## the reaction Mo(CH3NCH2)* → Mo* + CH3NCH2* on Si-terminated Mo3Si(110) precovered with 17.7 Si per nm², 1.35 nm² cell
rev-vdW-DF2 results
remark: this method missed its lab check on clean surfaces' barriers; the barrier may be too high, as the path starts above the reactants' lowest state; the search may have missed a lower arrangement of the layer; only an estimate, as no saddle converged
ETS(covered) − ETS(clean), both relative to the gas phase: -0.14 eV

## dissociation of adsorbed SiH3CH3 into adsorbed CH3 and SiH3 on the Si-terminated (111) surface of C54 TiSi2 carrying 8.8 Br atoms per nm², slab cell with a surface area of 1.36 nm²
rev-vdW-DF2 results
remark: this method missed its lab check on clean surfaces' barriers; the layer has a lower arrangement that the search missed; the surface itself rearranges; the search may have missed a lower arrangement of the layer; may include a further rebuilding of the surface; the layer is metastable; only an estimate, as no saddle converged; it binds differently on the clean surface
ETS(covered) − ETS(clean), both relative to the gas phase: 1.49 eV

## reaction Ru(CH3)Cp(CO)2* + H* → RuCp(CO)2* + CH4* on Ru(0001) precovered with 10.1 H per nm², slab cell with a surface area of 1.59 nm²
r2SCAN+rVV10//rev-vdW-DF2 results
remark: the same calculation in rev-vdW-DF2 missed its lab check on clean surfaces' barriers; the search may have missed a lower arrangement of the layer; the clean surface's value is doubtful; the clean surface's cell may differ in width
ETS(covered) − ETS(clean), both relative to the gas phase: 0.34 eV

## Mo(acac)3* ⟶ Mo(acac)2* + acac* over Mo(110) at a precoverage of 3.4 C2H5 nm⁻², 1.75 nm² cell, acac: acetylacetonate
r2SCAN+rVV10//rev-vdW-DF2 results
remark: the same calculation in rev-vdW-DF2 missed its lab check on clean surfaces' barriers; it binds differently on the clean surface
ETS(covered) − ETS(clean), both relative to the gas phase: 2.26 eV

## elementary step Si3H8* → SiH3SiH2* + SiH3* on CoSi(100) (Co/Si termination) precovered with 1.3 N,N'-diisopropylacetamidinate per nm², 1.56 nm² cell, iPr-amd: N,N'-diisopropylacetamidinate
optB88-vdW//rev-vdW-DF2 results
remark: the same calculation in rev-vdW-DF2 missed its lab check on clean surfaces' barriers; the clean surface's cell may differ in width
ETS(covered) − ETS(clean), both relative to the gas phase: 0.21 eV

## reaction Al(dmap)* → Al* + dmap* on Al-terminated θ-CuAl2(001) precovered with 2.7 dmap per nm², 1.83 nm² cell, dmap: 1-dimethylamino-2-propoxide
r2SCAN+rVV10//rev-vdW-DF2 results
remark: the same calculation in rev-vdW-DF2 missed its lab check on clean surfaces' barriers; the layer rearranges into a higher form than its reference, and a lower one may exist; the search may have missed a lower arrangement of the layer; only an estimate, as no saddle converged; it binds differently on the clean surface; the clean surface's cell may differ in width; the clean surface's value is doubtful
ETS(covered) − ETS(clean), both relative to the gas phase: 2.16 eV

## the reaction Si3H8* → SiH3SiH2* + SiH3* on Si-terminated NbSi2(10-12) precovered with 13.7 Si per nm², 1.53 nm² cell
optB88-vdW//rev-vdW-DF2 results
remark: the same calculation in rev-vdW-DF2 missed its lab check on clean surfaces' barriers; the layer has a lower arrangement that the search missed; it binds differently on the clean surface; the clean surface's value is doubtful
ETS(covered) − ETS(clean), both relative to the gas phase: 1.35 eV

## AlH(CH3)2* → Al(CH3)2* + H* on Al3Sc(111) (Al/Sc-terminated) with 2.5 nm⁻² of preadsorbed acetylacetonate, 2.03 nm² cell, acac: acetylacetonate
rev-vdW-DF2 results
remark: this method missed its lab check on clean surfaces' barriers; the layer rearranges into a higher form than its reference, and a lower one may exist; the clean surface was searched harder than the layer; it binds differently on the clean surface; the clean surface's cell may differ in width
ETS(covered) − ETS(clean), both relative to the gas phase: 0.52 eV

## the reaction Al(CH3)2Cl* → Al(CH3)Cl* + CH3* on Al/Ir-terminated IrAl(110) precovered with 3.9 Al per nm², 1.02 nm² cell
rev-vdW-DF2 results
remark: this method missed its lab check on clean surfaces' barriers; the saddle is mainly another motion than the bond's breaking; the clean surface's value is doubtful; further bonds break past the saddle
ETS(covered) − ETS(clean), both relative to the gas phase: 0.61 eV

## reaction Rh(C2H4)2(acac)* → Rh(C2H4)(acac)* + C2H4* on Rh(211) precovered with 11.2 H per nm², 1.78 nm² cell, acac: acetylacetonate
RPBE//rev-vdW-DF2 results
remark: DFT didn't follow the whole path; it binds differently on the clean surface
ETS(covered) − ETS(clean), both relative to the gas phase: 0.60 eV

## the reaction SiH3CH3* → CH3* + SiH3* on Ni/Si-terminated NiSi(111) precovered with 2.6 PF3 per nm², 1.16 nm² cell
r2SCAN+rVV10//rev-vdW-DF2 results
remark: the same calculation in rev-vdW-DF2 missed its lab check on clean surfaces' barriers; the clean surface was searched harder than the layer
ETS(covered) − ETS(clean), both relative to the gas phase: 0.19 eV

## the reaction Al(C2H5)3* → Al(C2H5)2* + C2H5* on Al-terminated Al3Ta(110) precovered with 5.0 I per nm², 1.4 nm² cell
rev-vdW-DF2 results
remark: this method missed its lab check on clean surfaces' barriers; the saddle has no imaginary mode on a rigid slab; it binds differently on the clean surface; the clean surface's value is doubtful
ETS(covered) − ETS(clean), both relative to the gas phase: 0.77 eV

## surface step TaI5* + Si* → TaI4* + SiI* on the Si-terminated TaSi2(10-12) surface carrying 11.8 preadsorbed Si per nm², slab cell with a surface area of 1.53 nm²
rev-vdW-DF2 results
remark: this method missed its lab check on clean surfaces' barriers; the barrier may be too high, as the path starts above the reactants' lowest state; the surface itself rearranges; the clean surface was searched harder than the layer
ETS(covered) − ETS(clean), both relative to the gas phase: 0.77 eV

## HCOOH* → HCOO* + H* step on an Ir(111) slab with 2.5 Me-amd per nm² already adsorbed, 1.61 nm² cell, Me-amd: N,N'-dimethylacetamidinate
optB88-vdW//rev-vdW-DF2 results
remark: the same calculation in rev-vdW-DF2 missed its lab check on clean surfaces' barriers; the barrier may be too high, as the path starts above the reactants' lowest state; it binds differently on the clean surface; the clean surface's cell may differ in width
ETS(covered) − ETS(clean), both relative to the gas phase: -0.16 eV

## reaction Co(tmeda)Cl2* → Co(CH3N(CH2)CH2CH2N(CH3)CH3)Cl2* + H* on Si-terminated CoSi2(111) precovered with 16.1 Si per nm², 1.49 nm² cell, tmeda: tetramethylethylenediamine
optB88-vdW//rev-vdW-DF2 results
remark: the same calculation in rev-vdW-DF2 missed its lab check on clean surfaces' barriers; the clean surface was searched harder than the layer; only an estimate, as no saddle converged; a reactant or product has no intact minimum; it binds differently on the clean surface
ETS(covered) − ETS(clean), both relative to the gas phase: 0.86 eV

## the reaction Ni(CH2CHCH2)2* → Ni(CH2CHCH2)(CH2CHCH)* + H* on Ni-terminated δ-Ni2Si(100) (axes b < a < c) precovered with 7.6 H per nm², 1.05 nm² cell
r2SCAN+rVV10//rev-vdW-DF2 results
remark: the same calculation in rev-vdW-DF2 missed its lab check on clean surfaces' barriers; the layer rearranges into a higher form than its reference, and a lower one may exist; it binds differently on the clean surface
ETS(covered) − ETS(clean), both relative to the gas phase: 0.79 eV

## reaction RuCp2* → Ru(Cp)* + (Cp)* on Al-terminated RuAl(100) precovered with 22.3 Ru per nm², slab cell with a surface area of 1.61 nm²
r2SCAN+rVV10//rev-vdW-DF2 results
remark: the same calculation in rev-vdW-DF2 missed its lab check on clean surfaces' barriers; may include the slab's own magnetism; the program warned about an electronic state; the search may have missed a lower arrangement of the layer; it binds differently on the clean surface; the clean surface's value is doubtful
ETS(covered) − ETS(clean), both relative to the gas phase: -7.12 eV

## dissociation step Ni(CH2CHCH2)2(ad) → Ni(CH2CHCH2)(ad) + CH2CHCH2(ad) on Al/Ni-terminated NiAl(110) precovered with 22.4 × 10¹⁴ Ni atoms/cm², slab cell with a surface area of 0.94 nm²
r2SCAN+rVV10//rev-vdW-DF2 results
remark: the same calculation in rev-vdW-DF2 missed its lab check on clean surfaces' barriers; the barrier may be too high, as the path starts above the reactants' lowest state; the saddle has no imaginary mode on a rigid slab; the surface itself rearranges; may include the slab's own magnetism; the layer rearranges into a higher form than its reference, and a lower one may exist; the saddle is mainly another motion than the bond's breaking; it binds differently on the clean surface
ETS(covered) − ETS(clean), both relative to the gas phase: -2.29 eV

## reaction SiH3N(CH3)2* → N(CH3)2* + SiH3* on Si-terminated tetragonal MoSi2(112) precovered with 8.1 CO per nm², slab cell with a surface area of 1.24 nm²
RPBE//rev-vdW-DF2 results
remark: the layer has a lower arrangement that the search missed; the surface itself rearranges; counts from the reactant's rearranged layer; the top may be too high, as its layer is in a higher form than the reactant's; may include a further rebuilding of the surface; it binds differently on the clean surface
ETS(covered) − ETS(clean), both relative to the gas phase: 3.68 eV

## H2* + Cl* → HCl* + H* step on Al/Co-terminated CoAl(110) bearing a Cl precoverage of 7.7 atoms per nm², slab cell with a surface area of 0.91 nm²
rev-vdW-DF2 results
remark: this method missed its lab check on clean surfaces' barriers; DFT didn't follow the whole path; the clean surface's value is doubtful; it binds differently on the clean surface
ETS(covered) − ETS(clean), both relative to the gas phase: 0.15 eV

## reaction H2* + Cl* → HCl* + H* on Si-terminated IrSi(011) (axes b < a < c) precovered with 8.9 Cl per nm², slab cell with a surface area of 1.57 nm²
optB88-vdW//rev-vdW-DF2 results
remark: the same calculation in rev-vdW-DF2 missed its lab check on clean surfaces' barriers; it binds differently on the clean surface
ETS(covered) − ETS(clean), both relative to the gas phase: 0.86 eV

## reaction Si3H8* → SiH3SiHSiH3* + H* on Ru/Si-terminated CsCl-type RuSi(110) precovered with 12.3 O per nm², slab cell with a surface area of 0.97 nm²
rev-vdW-DF2 results
remark: this method missed its lab check on clean surfaces' barriers; the layer has a lower arrangement that the search missed; the barrier may be too high, as the path starts above the reactants' lowest state; the surface itself rearranges; counts from the reactant's rearranged layer; the top may be too high, as its layer is in a higher form than the reactant's; the search may have missed a lower arrangement of the layer; may include a further rebuilding of the surface; a lower path, on which other bonds change too, may exist; the clean surface was searched harder than the layer; it binds differently on the clean surface
ETS(covered) − ETS(clean), both relative to the gas phase: 3.26 eV

## the reaction Si3H8* → SiH3SiHSiH3* + H* on Si-terminated MnP-type RhSi(011) (axes b < a < c) precovered with 10.1 F per nm², 1.58 nm² cell
optB88-vdW//rev-vdW-DF2 results
remark: the same calculation in rev-vdW-DF2 missed its lab check on clean surfaces' barriers; the layer has a lower arrangement that the search missed; the surface itself rearranges; counts from the reactant's rearranged layer; the top may be too high, as its layer is in a higher form than the reactant's; may include a further rebuilding of the surface; the clean surface was searched harder than the layer; DFT didn't follow the whole path; it binds differently on the clean surface
ETS(covered) − ETS(clean), both relative to the gas phase: -0.50 eV